r2SCAN+rVV10 with HSE06 band edges run on cubic Si(111)/trigonal CaZn2P2(0001) interface finished: VBM of Si relative to CaZn2P2 = -0.365 eV, CBM of Si relative to CaZn2P2 = -0.746 eV
DFT-r2SCAN run on Ta3Sn/HfO2 (remark: a learned potential made the glass) finished: work function Φ of the detached electrode = 4.30 eV, unrelaxed work of separation = 1.25 J/m²
r2SCAN+rVV10 run on tetragonal Sn(100) grown on hexagonal Ti2AlN(0001), coincidence cell 3 finished: ideal work of separation = 3.38 J/m², shortest interatomic distance across the interface = 2.77 Å, contact potential difference Φ(Sn) − Φ(Ti2AlN) = -0.803 eV
r2SCAN+rVV10 with HSE06 band edges run on bilayer with SnS on top of MoS2 finished: CBM of SnS relative to MoS2 = 1.04 eV
r2SCAN+rVV10 with HSE06 band edges run on hexagonal Ru(0001)/cubic KBr(100) interface (remark: this method failed a lab check: a barrier's change between two metals on one substrate) finished: electron barrier height = 1.81 eV, hole barrier height = 3.71 eV
r2SCAN+rVV10 run on Au(111) in contact with B-type pentoxide-structured Nb2O5(100) finished: equilibrium interfacial distance d0 = 2.50 Å
r2SCAN+rVV10 with HSE06 band edges run on hexagonal GaS(0001)/SiO2(101) (P41212) interface finished: VBM of GaS relative to SiO2 = 3.29 eV, CBM of GaS relative to SiO2 = -1.99 eV
r2SCAN+rVV10 with HSE06 band edges run on Fd-3m Ca2Ta2O7(110) on F-43m InP(110) finished: VBM of Ca2Ta2O7 relative to InP = -0.674 eV, CBM of Ca2Ta2O7 relative to InP = 1.66 eV